DFT results

crystal & space group & system & method & remark & result \\
\hline
hexagonal Al5W & P6322 & 0.2 at.% Al-rich & RPBE + transition-state theory with r²SCAN vibrations & the same calculation in r2SCAN missed its lab check on diffusion in compounds; a lower path may exist & activation energy for net-transport (non-tracer) diffusion of Al in the basal plane at 300 °C 2.05 eV; base-10 logarithm of the in-plane (basal) diffusion coefficient of Al for net transport rather than tracer motion, in cm²/s, at 100 °C -28.4; base-10 logarithm of the in-plane (basal) diffusion coefficient of Al for net transport rather than tracer motion, in cm²/s, at 300 °C -18.8; base-10 logarithm of the in-plane (basal) diffusion coefficient of Al for net transport rather than tracer motion, in cm²/s, at 400 °C -16.1 \\
monoclinic AuAl & P21/m & no deviation from stoichiometry, 92° between the a and c axes & RPBE + transition-state theory with r²SCAN vibrations & the same calculation in r2SCAN missed its lab check on diffusion in compounds; a lower path may exist & Arrhenius activation energy at 300 °C of the net-transport (not tracer) diffusivity of Al (across (100)) 1.49 eV; log10 of the net-transport (not tracer) diffusivity of Al in cm²/s at 100 °C (across (100)) -20.5; log10 of the net-transport (not tracer) diffusivity of Al in cm²/s at 300 °C (across (100)) -13.5; log10 of the net-transport (not tracer) diffusivity of Al in cm²/s at 400 °C (across (100)) -11.6 \\
monoclinic Al8Mo3 & C2/m & no deviation from stoichiometry, 101° between the a and c axes & PBEsol + transition-state theory with r²SCAN vibrations & the same calculation in r2SCAN missed its lab check on diffusion in compounds; a lower path may exist & Ea of the net-transport (non-tracer) diffusivity of Al along b at 300 °C 2.76 eV; log10 of the mass-transport (non-tracer) diffusion coefficient of Al along the b axis in cm²/s at 100 °C -38.6; log10 of the mass-transport (non-tracer) diffusion coefficient of Al along the b axis in cm²/s at 300 °C -25.6; log10 of the mass-transport (non-tracer) diffusion coefficient of Al along the b axis in cm²/s at 400 °C -22.0 \\